DFT results

According to r2SCAN ΔSCF on r2SCAN+rVV10 geometries, a surface Hf atom (bonded to 6 O, and to Co of the adsorbate; 1.1 Å below the adsorbate-free surface's top heavy atom) beside intact adsorbed CoCp(CO)2 on clean monoclinic HfO2(-111) slab (areal coverage of 0.76 per square nanometer) (remark: its lab check passed, but had no case like this; its calibration, in a metal, may not carry over; less sure, as electrons probably drifted into a level that the hole pulls down; less sure for a transition metal in a compound) has an EB(Hf 4f7/2) (adsorbate-free surface E_vac = 0, calibrated to one experimental line) of 21.57 eV.